Simulation summary

When Mg2Be2ON2 (R-3m, #166) is calculated with HSE06 hybrid DFT, the calculated minimum direct band gap is 5.48 eV.